Simulation summary

Q: What does LAK on r²SCAN geometries give for an O atom (bonded to 1 Ga and 3 Zn; 2.76 Å from the defect) at an O vacancy holding one H (charge -1; as H on metal; the missing O was bonded to 2 Ga and 1 Zn; nearest metals Zn at 1.6 Å, Ga at 1.8 Å, Zn at 3.0 Å, Ga at 3.2 Å and Zn at 3.3 Å) in a-GaZnO (Ga:Zn = 1:2) (remark: such values missed their lab check; a learned potential made the glass; metals trap two of the electrons, and in HSE06 such forms are almost never as stable as charge +1)?
A: The electric quadrupole coupling constant C_Q of the O-17 nucleus is -2.78 MHz.

Task: estimate the HSE06 on r²SCAN geometries result for an O atom (of a hydroxyl; neighbours In at 2.12 Å (which has 5 O), In at 2.16 Å (5 O), Zn at 2.46 Å (5 O); H at 1.040 Å; 1.04 Å from the defect) at interstitial H (charge +1; as a hydroxyl; nearest metals Zn at 2.4 Å, In at 2.5 Å, Zn at 2.6 Å, In at 2.7 Å and Zn at 2.7 Å) in a-InZnO (In:Zn = 1:1) (remark: such values missed their lab check; a learned potential made the glass; includes a lasting rearrangement of the glass).
Answer: electric quadrupole coupling constant C_Q of the O-17 nucleus 3.57 MHz and ηQ 0.34

Q: What does LAK on r²SCAN geometries give for an O atom (bonded to 2 Ga and 1 Zn at 1.83 to 2.15 Å) in amorphous InGaZnO₄ with a low mass density of 4.75 g cm⁻³ (quenched sample no. 8, free of defects) (remark: such values missed their lab check; a learned potential made the glass; the sign means little, as η is near 1)?
A: The electric quadrupole coupling constant C_Q of the O-17 nucleus is -3.25 MHz.

Task: estimate the LAK on r²SCAN geometries result for an O atom (bonded to 3 In; 3.99 Å from the defect) at interstitial H (charge -1; as a hydroxyl; nearest metals In at 2.5 Å, In at 2.6 Å, In at 2.8 Å, In at 2.8 Å and Zn at 3.4 Å) in a-In–Ga–Zn–O with cation ratio In:Ga:Zn = 10:1:1 (remark: such values missed their lab check; a learned potential made the glass; it may ionize in a larger cell; metals trap two of the electrons, and in HSE06 such forms are almost never as stable as charge +1).
Answer: electric quadrupole coupling constant C_Q of the O-17 nucleus 3.33 MHz